| crystal | space group | functional | result |
|---|---|---|---|
| manganese gallium protactinium oxide Mn2GaPaO6 | #146 | HSE06, on the structure from r²SCAN | electronic permittivity 4.31 |
| calcium magnesium selenide Ca3MgSe4 | #123 | HSEsol | electronic permittivity 5.36; lowest optical vibration at Γ 59 cm⁻¹; highest vibration at Γ, with the longitudinal shift 292 cm⁻¹ |
| zinc aluminum oxide ZnAl10O16 | #160 | r2SCAN | electronic permittivity 3.04; lowest optical vibration at Γ 138 cm⁻¹; highest vibration at Γ, with the longitudinal shift 927 cm⁻¹ |
| vanadium oxide V6O11 | #2 | HSE06, on the structure from r²SCAN+U | electronic permittivity 6.82 |